r²SCAN run on alpha-quartz silica, Cu at the Si position, total magnetic moment 2 μB for q = -1 and 1 μB for q = -2 (remark: such values missed their lab check) finished: PL band width W(0 K) for electron capture by the -1 state = 0.58 eV, emission FWHM at 0 K for hole capture in charge state -2 = 0.57 eV
r²SCAN run on bixbyite In2O3 (Ia-3), Cu on In's site, on the In site with 6 O neighbours at a mean 2.18 Å, net spin 2 μB at charge 0 and 1 μB at charge -1, in a metastable form at charge -1 (remark: one charge would lose its carrier to a band; the host also self-traps holes; such values missed their lab check) finished: emission FWHM at 0 K for hole capture in charge state -1 = 0.41 eV
r2SCAN+rVV10//rev-vdW-DF2 run on decomposition of surface-bound CH3C(CH)O to surface-bound CH3C(C)O and hydrogen adatom on Mo(321) (remark: not checked against measurements) finished: ΔE of reaction with adsorbates at infinite separation = -0.84 eV
HSE06 + one-dimensional multiphonon theory run on monoclinic hafnium oxide (P21/c, no. 14), Sc at the Hf position, total magnetic moment 1 μB for q = 0 and 0 μB for q = -1 (remark: the same atoms are lower as another defect; the host also self-traps holes; from an extrapolated curve; near or past the s-wave limit, so it only shows fast capture; such values missed their lab check badly, and real capture can be far faster) finished: hole trapping cross-section at room temperature, direct multiphonon mechanism, trap charge -1 before capture = 3.2e-13 cm², hole trapping cross-section at 150 K, direct multiphonon mechanism, trap charge -1 before capture = 4e-13 cm², hole trapping cross-section at 450 K, direct multiphonon mechanism, trap charge -1 before capture = 2.8e-13 cm², direct multiphonon rate coefficient for hole capture at room temperature into the defect with initial charge q = -1 = 2.1e-06 cm³/s, Ea of the hole-capture cross-section σp(T) around 300 K (initial charge state q = -1) = -0.01 eV
r2SCAN-D4//PBE0-D3(BJ) run on gas-phase reaction InCl2(NEtMe) → InCl2 + NEtMe (remark: not checked against measurements) finished: bond dissociation enthalpy at 298 K = 204.9 kJ/mol
PBEsol on HSE06 geometries run on β-silicon nitride (P63/m, no. 176), Sb at the N position, charge -3, spin 1/2, on the N site with 3 Si at a mean 1.74 Å, about C1 symmetry, nucleus: Si with 3 N at 1.78 to 1.84 Å and 1 Sb at 2.49 Å, 2.49 Å from the atom with the most spin (remark: this charge is never the stable one) finished: spin density integrated over the atom's Voronoi cell = 0.143 electrons
r²SCAN run on germanium-I, substitutional O, at the measured lattice, charge -2, Cs symmetry, atom: the defect's O, with 2 Ge as neighbours finished: Ge–O–Ge bond angle = 152 °
ωB97X-D3(BJ) run on vapor-phase conversion of ZrF4 and SiH2Cl2 into ZrClF3 and SiH2ClF by exchange of ligands finished: entropy change from separated reactants to the transition state on the singlet potential energy surface at 298 K and 1 bar = -157.1 J/(mol K), ΔZPE‡ (singlet, relative to separated reactants) = 3.9 kJ/mol